{"formula": "4H-SiC", "sg": "P6_3mc", "case": "missing silicon atom paired with an oxygen-on-carbon substitution (v_{Si}–O_{C}), 4H polytype, charge -1, spin 1/2, on the hexagonal site of C and the quasi-cubic site of Si, about C1 symmetry, nucleus: Si with 4 C at 1.84 to 1.90 Å, 1.84 Å from the atom with the most spin", "xc": "HSE", "Voronoi spin population of the atom [electrons]": 0.015, "atomic s spin population ρs (PAW sphere) [electrons]": -0.003, "atomic p spin population ρp (PAW sphere) [electrons]": -0.007, "atomic d spin population ρd (PAW sphere) [electrons]": 0.013}
{"formula": "diamond cubic Si", "case": "substitutional iron impurity (Fe_{Si}), charge 0, spin 2, about Cs symmetry, nucleus: Si with 3 Si at 2.34 to 2.35 Å and 1 Fe at 2.39 Å, 2.39 Å from the atom with the most spin", "xc": "r2SCAN on HSE06 geometries", "Voronoi spin population of the atom [electrons]": 0.134}